{"formula": "Rb₂KGa₃F₁₂", "sg": "R3̄m", "xc": "r²SCAN", "gallium 4p occupation number per atom": 0.6, "barycentre of the filled part of the Ga 4p band referenced to the valence band edge Ev [eV]": -2.99, "fluorine 2p occupation number per atom": 5.7, "barycentre of the filled part of the F 2p band referenced to the valence band edge Ev [eV]": -1.33}
{"formula": "Na2VO(P2O7)", "sg": "P4bm", "xc": "r2SCAN+U", "vanadium 3d occupation number per atom": 3.0, "barycentre of the filled part of the V 3d band referenced to the valence band edge Ev [eV]": -3.46, "phosphorus 3p occupation number per atom": 1.1, "barycentre of the filled part of the P 3p band referenced to the valence band edge Ev [eV]": -6.68, "oxygen 2p occupation number per atom": 5.0, "barycentre of the filled part of the O 2p band referenced to the valence band edge Ev [eV]": -4.27}
{"formula": "CaScPdPt", "sg": "F-43m", "xc": "r²SCAN", "scandium 3d occupation number per atom": 1.8, "centre of gravity of the occupied Sc 3d states with respect to the Fermi energy [eV]": -2.49, "palladium 4d occupation number per atom": 9.5, "centre of gravity of the occupied Pd 4d states with respect to the Fermi energy [eV]": -3.25, "platinum 5d occupation number per atom": 9.2, "centre of gravity of the occupied Pt 5d states with respect to the Fermi energy [eV]": -3.45}
{"formula": "Y₈Sn₃GeTe₄", "sg": "R3̄m", "xc": "r2SCAN+rVV10", "germanium 4s occupation number per atom": 1.4, "centre of gravity of the occupied Ge 4s states with respect to the Fermi energy [eV]": -7.89, "germanium 4p occupation number per atom": 3.3, "centre of gravity of the occupied Ge 4p states with respect to the Fermi energy [eV]": -1.46, "tellurium 5s occupation number per atom": 1.7, "centre of gravity of the occupied Te 5s states with respect to the Fermi energy [eV]": -11.96}
{"formula": "Mn₂Ru", "sg": "Cmcm", "xc": "r²SCAN", "manganese 3d occupation number per atom": 5.6, "centre of gravity of the occupied Mn 3d states with respect to the Fermi energy [eV]": -2.97, "ruthenium 4d occupation number per atom": 7.6, "centre of gravity of the occupied Ru 4d states with respect to the Fermi energy [eV]": -2.55}
{"formula": "MnNi₅Al₄", "sg": "P4/mmm", "xc": "r²SCAN", "manganese 3d occupation number per atom": 5.6, "centre of gravity of the occupied Mn 3d states with respect to the Fermi energy [eV]": -3.00, "nickel 3d occupation number per atom": 8.9, "centre of gravity of the occupied Ni 3d states with respect to the Fermi energy [eV]": -2.45, "aluminum 3p occupation number per atom": 2.5, "centre of gravity of the occupied Al 3p states with respect to the Fermi energy [eV]": -4.55}
{"formula": "Zr₂Rh₅AlB₂", "sg": "P4/mbm", "xc": "r²SCAN", "boron 2p occupation number per atom": 2.5, "centre of gravity of the occupied B 2p states with respect to the Fermi energy [eV]": -4.82}
{"formula": "SrAg10Ga2", "sg": "Fmmm", "xc": "r²SCAN", "silver 4d occupation number per atom": 9.9, "centre of gravity of the occupied Ag 4d states with respect to the Fermi energy [eV]": -4.97, "gallium 4s occupation number per atom": 1.3, "centre of gravity of the occupied Ga 4s states with respect to the Fermi energy [eV]": -6.72, "gallium 4p occupation number per atom": 2.7, "centre of gravity of the occupied Ga 4p states with respect to the Fermi energy [eV]": -3.48}